Computed values

crystal; symmetry; method; formation energy per atom [eV atom⁻¹]
CsNa9Lu10O20; I-4, #82; DFT-HSE06; -2.77